First-principles data

Within MACE-MPA-0 (machine-learned potential), InGa2BSb4 [Pm, monoclinic] is found to have an atomic volume of 28.3 Å3/atom.